Computed values

The (110) face of FeSc2C2 (space group I4/mmm, No. 139) was studied in r²SCAN, where its work function equals 4.0 eV.
Within r²SCAN, the (100) face of InCoMg (space group P42/mmc, No. 131) is found to have a work function of 3.8 eV.
Within r²SCAN, the (211) face of SnPd2Mg (space group Fm-3m, No. 225) is found to have a work function of 4.2 eV.
Within r²SCAN, the (01-15) face of Hf2YCaN4 (space group R-3m, No. 166) is found to have a work function of 2.0 eV.
The (105) face of Al6Cu2Ni (space group I4/mmm, No. 139) (non-spin-polarized) was studied in r²SCAN, where its work function equals 4.3 eV.
The (103) face of Cr2Zr (space group I41/amd, No. 141) was studied in r²SCAN, where its work function equals 3.8 eV.
Within r²SCAN, the (01-12) face of SnRhRu3Sc3 (space group R-3m, No. 166) is found to have a work function of 4.0 eV.
Within r²SCAN, the (10-10) face of Rh3Cr (space group P63/mmc, No. 194) is found to have a work function of 4.9 eV.
Within r²SCAN, the (111) surface of Co2Al9 (space group P21/c) (no spin) is found to have a work function of 4.1 eV.
The (11-20) face of Ta4TiN6 (space group P6322, No. 182) was studied in PBEsol, where its work function equals 3.9 eV.
The (001) face of NbGe2 (space group Pnma, No. 62) was studied in r²SCAN, where its work function equals 4.4 eV.
The (10-14) face of Zn3Ag (space group R-3m, No. 166) was studied in r²SCAN, where its work function equals 4.5 eV.
Within PBEsol, the (013) face of Al3Si2 (space group Pmma, No. 51) is found to have a work function of 4.4 eV.
Within r²SCAN+rVV10, the (01-13) face of In3BiTe2 (space group P-3m1, No. 164) is found to have a work function of 4.3 eV.
Within r²SCAN, the (120) face of Zn3Pt3TiHf2 (space group Pnma, No. 62) is found to have a work function of 4.3 eV.
Within r²SCAN, the (10-17) face of AlIrSi6 (space group R-3m, No. 166) is found to have a work function of 4.7 eV.
Within r²SCAN, the (01-18) face of TiHf3N4 (space group R-3m, No. 166) is found to have a work function of 2.2 eV.
Within r²SCAN, the (21-30) face of Pd5Ca (space group P6/mmm, No. 191) is found to have a work function of 4.1 eV.
The (01-18) face of TaTi3N4 (space group R-3m, No. 166) was studied in r²SCAN, where its work function equals 2.9 eV.
The (110) face of In2NaS3 (space group Immm, No. 71) was studied in r²SCAN+rVV10, where its work function equals 3.8 eV.
The (100) face of Ru2CoB (space group Pnma, No. 62) was studied in r²SCAN, where its work function equals 4.8 eV.
The (100) surface of Mo2P (space group P21/m) was studied in r²SCAN, where its work function equals 4.6 eV.
The (100) surface of Hf2O (space group Pnnm) was studied in r²SCAN, where its work function equals 4.3 eV.
The (10-12) surface of ZnSc4N3 (space group P63/mmc) was studied in r²SCAN, where its work function equals 3.0 eV.
The (010) surface of Ga2TaNb3O12 (space group Cmmm) was studied in r²SCAN, where its work function equals 4.1 eV.
Within r²SCAN, the (112) face of Ga8CoZr2 (space group P4/mmm, No. 123) (non-spin-polarized) is found to have a work function of 4.2 eV.
Within PBEsol, the (217) face of Re3Nb2Ta2 (space group I4/mmm, No. 139) is found to have a work function of 4.1 eV.
Within PBEsol, the (112) surface of HoScZn (space group Pnma) is found to have a work function of 3.5 eV.
The (116) face of Be2Pt2Ca (space group I4/mmm, No. 139) was studied in r²SCAN, where its work function equals 3.6 eV.
The (0001) face of NbKSe2 (space group P63/mmc, No. 194) was studied in r²SCAN+rVV10, where its work function equals 2.1 eV.
The (0001) face of YK2O2 (space group P-3m1, No. 164) was studied in r²SCAN, where its work function equals 3.3 eV.
Within r²SCAN, the (111) face of Ga2ZnRh3 (space group P4/mmm, No. 123) is found to have a work function of 4.6 eV.